Calculated properties

Task: estimate the HISS result for VPO4F (space group C2/c).
Answer: computed occupied-unoccupied gap 3.987 eV and largest atomic spin magnetic moment 0.863 μ_B

Q: What does hybrid DFT (HSE06) give for a bromine-for-selenium substitution (Br_Se) (site 2 of 5) in Cd4Zn2Se5Te (space group P3m1) (1 out of 15)?
A: The computed occupied-unoccupied gap is 0.000 eV.

Q: What does hybrid DFT (HSE06) give for a neutral Cs vacancy in CsLaTe2 (space group R-3m) (28-atom cell)?
A: The computed occupied-unoccupied gap is 0.000 eV.

Q: What does DFT (r2SCAN) give for a neutral Co-on-Se antisite in CoPSe (space group P213) (48-atom cell)?
A: The computed occupied-unoccupied gap is 0.000 eV.